First-principles data

P63/mmc V2AlC(0001) on I-42m Cu2CdGeSe4(103) by r2SCAN+rVV10 (remark: this method failed a lab check: work of separation) => interface separation energy 3.22 J/m²
orthorhombic SrHfO$_{3}$(001) on cubic RbAu(110) by r2SCAN+rVV10 => interface separation energy 1.00 J/m², minimum distance across the interface d$_{min}$ 2.85 Å, dipole potential step across the interface 1.39 eV
413 MAX phase AlTi$_{4}$N$_{3}$(0001) on cubic AlP(111)A by r2SCAN+rVV10 (remark: this method failed a lab check: work of separation) => interface separation energy 2.97 J/m²
hexagonal Ru(10-10) on tetragonal InGaSb$_{2}$(100) [zincblende (110)] by r2SCAN+rVV10 (remark: this method failed a lab check: work of separation) => interface separation energy 2.74 J/m²
orthorhombic AuSn$_{4}$(010) on orthorhombic NbB(010) by r2SCAN+rVV10 => interface separation energy 2.88 J/m², minimum distance across the interface d$_{min}$ 2.78 Å, work function difference (AuSn$_{4}$ minus NbB) 0.18 eV
I4/mmm NbPd3(112) on R-3 ZnPtF6(01-12) by r2SCAN+rVV10 (remark: this method failed a lab check: work of separation) => interface separation energy 1.35 J/m²
I41/amd Mo2N(001) on Im-3m Cr(100) by r2SCAN+rVV10 => interface separation energy 4.63 J/m², minimum distance across the interface d$_{min}$ 1.97 Å, work function difference (Mo$_{2}$N minus Cr) 0.00 eV
zinc-blende BeTe(110) on tetragonal InGaP$_{2}$(100) [zincblende (110)], lattice match 3 by r2SCAN+rVV10 => interface separation work (W$_{sep}$) 0.63 J/m², closest atomic contact across the interface 2.14 Å, potential energy step across the interfacial dipole layer -0.33 eV
tetragonal WSi$_{2}$(101) on hexagonal NbB$_{2}$(10-11) by r2SCAN+rVV10 => interface separation energy 3.31 J/m², minimum distance across the interface d$_{min}$ 2.06 Å, work function difference (WSi$_{2}$ minus NbB$_{2}$) 0.76 eV
I4/mcm W5Si3(100) on Ia-3 Sc2O3(100) by r2SCAN+rVV10 (remark: this method failed a lab check: work of separation) => interface separation energy 2.04 J/m²
P6/mmm ZrB2(10-11) on P42/mnm MgF2(110) by r2SCAN+rVV10 (remark: this method failed a lab check: work of separation) => interface separation energy 0.57 J/m²
stannite Ag$_{2}$ZnSnS$_{4}$(001) on TiO$_{2}$(112) (I4$_{1}$/amd) by r2SCAN+rVV10 => interface separation energy 0.42 J/m², minimum distance across the interface d$_{min}$ 2.34 Å, dipole potential step across the interface -0.29 eV
Nb(110) on TiSi-ended Ti5Si3(0001) (Mn5Si3 structure) by r2SCAN+rVV10 => work of interfacial separation per unit area 4.02 J/m², W$_{ad}$ (capped at 2γ_metal) 4.02 J/m², contact angle (CA) 52 deg, interlayer distance at the interface 1.91 Å
γ-AgI(110) on cubic La$_{2}$Hf$_{2}$O$_{7}$(110) by r2SCAN+rVV10 => interface separation energy 0.46 J/m², minimum distance across the interface d$_{min}$ 2.23 Å, dipole potential step across the interface 1.06 eV
cubic GeTe(110) on orthorhombic LaInO$_{3}$(001) by r2SCAN+rVV10 => interface separation energy 1.13 J/m², minimum distance across the interface d$_{min}$ 1.88 Å
cubic V$_{3}$Sn(100) on cubic YMg(100) by r2SCAN+rVV10 => interface separation energy 2.66 J/m², minimum distance across the interface d$_{min}$ 2.65 Å, work function difference (V$_{3}$Sn minus YMg) 0.63 eV
hexagonal Zr(10-11) on rhombohedral TlBiTe$_{2}$(01-12) by r2SCAN+rVV10 (remark: this method failed a lab check: work of separation) => interface separation energy 2.19 J/m²
monoclinic CuAl(001) on tetragonal MnPd(001) by r2SCAN+rVV10 => interface separation energy 3.49 J/m², minimum distance across the interface d$_{min}$ 2.53 Å, work function difference (CuAl minus MnPd) 0.08 eV
L10 MnPt(110) on orthorhombic SrSn(010) by r2SCAN+rVV10 => interface separation energy 1.60 J/m², minimum distance across the interface d$_{min}$ 2.71 Å, work function difference (MnPt minus SrSn) 2.41 eV
SiC(110) (F-43m) on cubic Rb$_{2}$S(110) by r2SCAN+rVV10 => interface separation energy 1.02 J/m², minimum distance across the interface d$_{min}$ 2.24 Å, dipole potential step across the interface 3.25 eV
hexagonal TaB$_{2}$(10-12) on GaSe(0001) (P6$_{3}$/mmc) by r2SCAN+rVV10 (remark: this method failed a lab check: work of separation) => interface separation energy 0.98 J/m²
zinc-blende AlSb(110) on tetragonal BaSrTi$_{2}$O$_{6}$(100) [perovskite (110)] by r2SCAN+rVV10 => interface separation energy 1.20 J/m², minimum distance across the interface d$_{min}$ 1.76 Å, dipole potential step across the interface 1.10 eV
trigonal Nd$_{2}$O$_{2}$Se(01-11) on tetragonal CdSiAs$_{2}$(110) by r2SCAN+rVV10 => interface separation energy 0.66 J/m², minimum distance across the interface d$_{min}$ 1.67 Å, dipole potential step across the interface -1.08 eV
monoclinic Gd$_{3}$BiO$_{3}$(100) on cubic GaAs(110) by r2SCAN+rVV10 => interface separation energy 1.20 J/m², minimum distance across the interface d$_{min}$ 1.98 Å, dipole potential step across the interface -1.27 eV
Cr(110) on MgTiO3(10−14) (ilmenite structure) by r2SCAN+rVV10 (remark: this method failed a lab check: a work of adhesion's change between two substrates) => work of interfacial separation per unit area 1.94 J/m², W$_{ad}$ (capped at 2γ_metal) 1.94 J/m², contact angle (CA) 112 deg
cubic Mo$_{3}$Si(110) on orthorhombic LaRh(010) by r2SCAN+rVV10 => interface separation energy 2.92 J/m², minimum distance across the interface d$_{min}$ 2.61 Å, work function difference (Mo$_{3}$Si minus LaRh) 1.11 eV
D03 Fe$_{3}$Si(111) on monoclinic Y$_{2}$SiO$_{5}$(10-1) by r2SCAN+rVV10 (remark: this method failed a lab check: work of separation) => interface separation energy 1.49 J/m²
P63/mmc C(0001) on P-6m2 WN(0001) by r2SCAN+rVV10 => interface separation energy 0.62 J/m², minimum distance across the interface d$_{min}$ 3.08 Å, work function difference (C minus WN) -2.81 eV
Fd-3m LiGa(111) on I4/mmm In(101) by r2SCAN+rVV10 => interface separation energy 1.13 J/m², minimum distance across the interface d$_{min}$ 2.76 Å, work function difference (LiGa minus In) -0.82 eV
rhombohedral NiS(10-11) on rhombohedral RbPrSe$_{2}$(10-14) by r2SCAN+rVV10 (remark: this method failed a lab check: work of separation) => interface separation energy 0.49 J/m²
stack of two PbF$_{4}$ monolayers by r2SCAN+rVV10 => separation work 0.425 J/m², shear-mode force constant per unit area 35.3 GPa/nm, gap between the layers' outermost nuclei -0.095 Å
Cd(0001) deposited on LaPO$_{4}$(010) by r2SCAN+rVV10 (remark: this method failed a lab check: a work of adhesion's change between two substrates) => work of interfacial separation per unit area 0.41 J/m², W$_{ad}$ (capped at 2γ_metal) 0.41 J/m², contact angle (CA) 97 deg